Simulation summary

compound  system  functional  Hirshfeld charge of the titanium atom [e]  least positive Hirshfeld partial charge among the chlorine atoms [e]  maximum Hirshfeld atomic charge q$_{max}$(Cl) [e]  hfac ligand Hirshfeld charge [e]
gaseous TiCl3(hfac)  name: trichloro(hexafluoroacetylacetonato)titanium  ωB97X-D3(BJ)  0.46  -0.14  -0.12  -0.07